Calculated properties

1. two-atom system of uncharged Si and Ba in free space, lowest-energy electronic solution found, vs. two non-interacting atoms: scalar-relativistic PBE0 (remark: not checked against measurements) pair potential V(r) at r = 1.2 Å 73.67 eV, pair potential V(r) at r = 1.3 Å 50.21 eV, pair potential V(r) at r = 1.4 Å 33.68 eV, pair potential V(r) at r = 1.5 Å 22.24 eV, pair potential V(r) at r = 1.6 Å 14.43 eV, pair potential V(r) at r = 1.8 Å 5.561 eV